Calculated properties

* monoclinic hafnium oxide, C–Zr complex (C_O–Zr_Hf), charge -2, on the O site with 4 Hf at 2.14 to 2.25 Å, atom: Hf with 6 O at 2.08 to 2.31 Å and 1 C at 2.10 Å, 2.1 Å from the defect: r2SCAN Hf Bader charge q (ground state) 2.50 e, Δq_Bader(Hf) relative to the pristine bulk -0.15 e